Simulation summary

## InAl$_{3}$Sb$_{2}$As$_{2}$ (No. 8), (010) in-plane biaxial strain of +0.8%
DFT-r2SCAN results
lattice parameter along the a axis: 14.30 Å
b lattice parameter: 4.234 Å
length of lattice vector c: 7.424 Å
calculated density: 4.419 g/cm^3
average nearest-neighbour interatomic distance: 2.567 Å
shortest center-to-vertex distance in the Sb coordination polyhedron: 2.612 Å